{"compound": "CsNa₂TaSe₃O", "space_group": "Cm, No. 8", "method": "mTASK", "calculated smallest valence-to-conduction band gap at the same k-point [eV]": 3.847}
{"compound": "SrNbNO₂", "space_group": "P4/mmm, No. 123", "method": "MACE-MPA-0 (machine-learned potential)", "formation energy [eV/atom]": -2.26}
{"compound": "CuIr7", "space_group": "Fm-3m", "system": "-1% biaxial strain in the (001) plane", "method": "DFT-HSE06", "volume [A^3/atom]": 13.7}
{"compound": "Co2B3", "space_group": "P63/mmc", "method": "DFT (LDA)", "formation energy [eV/atom]": -0.23}
{"compound": "AlNiO₃", "space_group": "R3c, No. 161", "system": "at the lattice parameters of TiNiO₃", "method": "HSE12s", "net magnetic moment μ [μB/atom]": 0.20}
{"compound": "Ag₄SiGeS₆", "space_group": "Cm, No. 8", "system": "under 6 GPa pressure", "method": "DFT-r2SCAN", "calculated smallest valence-to-conduction band gap at the same k-point [eV]": 1.599}
{"compound": "HfCo₂Sn", "space_group": "P4₂/mmc, No. 131", "system": "ferromagnetic (110) planes stacked antiferromagnetically", "method": "DFT-r2SCAN", "remark": "doubtful: it includes the strain energy of another functional's geometry", "E − E(FM start) [meV per Co atom]": 189.6}
{"compound": "Ga2AlAs3", "space_group": "Cmc21", "system": "Cmc21 order with 33% unlike pairs", "method": "MACE-MPA-0 (machine-learned potential)", "volume [A^3/atom]": 23.6}